DFT results

ωB97M-V//ωB97X-D3(BJ) predicts that the gas-phase oxidative addition MoCp2 + CH3OH → MoH(CH3O)Cp2 (remark: this method missed its lab check on activation energies) has an activation enthalpy at 298 K relative to the separated reactants on the triplet surface of 140.4 kJ mol⁻¹.

optB88-vdW//PBE0-D3(BJ) predicts that the gas-phase reaction Ir(EtCp)(cod) → IrH(cod) + cyclo[C(CHCH3)CHCHCHCH] (cod: 1,5-cyclooctadiene) (remark: the same calculation in ωB97M-V missed its lab check on main-group barriers; the saddle lies below the separated products) has a single-step activation enthalpy at 298 K of 288.7 kJ mol⁻¹.

PBE0-D3(BJ) gives the gas-phase reaction PH2(NEtMe) → PH + HNEtMe (remark: not checked against measurements; the products need a change of spin) a single-step enthalpy barrier at 298 K of 205.3 kJ mol⁻¹ and a one-step activation entropy at 298 K and 1 bar of -4 J/(mol K).

PW6B95-D3(BJ)//ωB97X-D3(BJ) (ωB97X-V for some structures) gives the gas-phase abstraction Ni(tmeda)Cl2 + SiH3 → Ni(tmeda)Cl + SiH3Cl (tmeda: tetramethylethylenediamine) (remark: the same calculation in ωB97M-V missed its lab check on activation energies; the saddle lies below the separated products) an enthalpy barrier at 298 K with respect to the free reactants on the doublet potential energy surface of -109.3 kJ mol⁻¹.

PW6B95-D3(BJ)//ωB97X-D3(BJ) predicts that the gas-phase oxygen atom transfer (OAT) reaction of MoO3 with CO forming MoO2 and CO2 (remark: the same calculation in ωB97M-V missed its lab check on activation energies) has an activation enthalpy at 298 K relative to the separated reactants on the triplet surface of 143.7 kJ mol⁻¹.

PBE0-D3(BJ) gives the gas-phase reaction BH2(NEtMe) → BH2(NHMe) + C2H4 (remark: not checked against measurements) a single-step enthalpy barrier at 298 K of 356.0 kJ mol⁻¹ and a one-step activation entropy at 298 K and 1 bar of 13 J/(mol K).

ωB97M-V//ωB97X-D3(BJ) gives the gas-phase reaction WF6 + cyclo[NHSiH2NHSiH2] → W(cyclo[NSiH2NHSiH2])F5 + HF (second reactant: a molecular model of a silazane ring of two Si; surface modeled: silicon nitride) (remark: not checked against measurements; a structure keeps a stray imaginary mode) an enthalpic barrier at 298 K from infinitely separated reactants along the singlet reaction path of 81.2 kJ mol⁻¹.

PBE0-D3(BJ)//ωB97X-D3(BJ) gives the gas-phase ligand exchange Ni(CH2CHCH2)Cp + Si2H6 → NiHCp + CH2CHCH2SiH2SiH3 (remark: not checked against measurements; the saddle lies below the separated products; part of the path wasn't followed, so the barrier may be higher) an enthalpic barrier at 298 K from infinitely separated reactants along the singlet reaction path of 87.6 kJ mol⁻¹.

r2SCAN+rVV10//PBE0-D3(BJ) predicts that the gas-phase reaction AlH2Br → AlH + HBr (remark: the same calculation in ωB97M-V missed its lab check on main-group barriers; the saddle lies below the separated products) has a single-step activation enthalpy at 298 K of 263.5 kJ mol⁻¹.

ωB97M(2)//PBE0-D3(BJ) predicts that the gas-phase reaction TaH(OMe)4 → Ta(OMe)3 + MeOH (remark: not checked against measurements; the saddle lies below the separated products) has a single-step enthalpy barrier at 298 K of 230.8 kJ mol⁻¹.

r2SCAN-D4//ωB97M-V predicts that the gas-phase reaction SiH3OC(CF3)(CHC(CF3)(O)) → SiHOC(CF3)(CHC(CF3)(O)) + H2 (remark: the same calculation in ωB97M-V missed its lab check on main-group barriers) has a single-step activation enthalpy at 298 K of 237.0 kJ mol⁻¹.

r2SCAN-D4//PBE0-D3(BJ) predicts that the gas-phase reaction Ti(nPr)(NMe2)3 → TiH(NMe2)3 + propene (remark: not checked against measurements) has a single-step enthalpy barrier at 298 K of 140.1 kJ mol⁻¹.

PW6B95-D3(BJ)//ωB97X-D3(BJ) predicts that the bimolecular gas-phase exchange B(CH3)3 + AlCl3 → BCl(CH3)2 + Al(CH3)Cl2 (remark: not checked against measurements; the saddle lies below the separated products) has an enthalpic barrier at 298 K from infinitely separated reactants along the singlet reaction path of 16.2 kJ mol⁻¹.

ωB97M-V//ωB97X-D3(BJ) gives the gas-phase reaction HfI4 + Si(NH2)3 → HfI3 + SiI(NH2)3 (second reactant: a molecular model of a K centre, which is a threefold Si with an unpaired electron; surface modeled: silicon nitride) (remark: not checked against measurements; the saddle lies below the separated products; another of the model's groups binds in the highest saddle, which may lie too low; strong spin-orbit coupling is left out) an enthalpy barrier at 298 K with respect to the free reactants on the doublet potential energy surface of -98.1 kJ mol⁻¹.

r2SCAN-D4//ωB97X-D3(BJ) gives the gas-phase silylation Ru(acac)2(CO)2 + SiH4 → Ru(SiH3)(acac)(CO)2 + Hacac (Hacac: acetylacetone (enol), acac: acetylacetonate) (remark: not checked against measurements; part of the path wasn't followed, so the barrier may be higher) an enthalpic barrier at 298 K from infinitely separated reactants along the singlet reaction path of 80.4 kJ mol⁻¹.

CCSD(T)//PBE0-D3(BJ) predicts that the gas-phase reaction BH2(SMe) → BH + MeSH (remark: not checked against measurements; the saddle lies below the separated products) has a single-step enthalpy barrier at 298 K of 410.7 kJ mol⁻¹.